Task: estimate the r²SCAN result for Li2TlInI4 in P2/m.
Answer: volume 34.7 Å³/atom

Task: estimate the DFT-LDA result for CsAcSe2 in P63/mmc.
Answer: static dielectric constant 11.5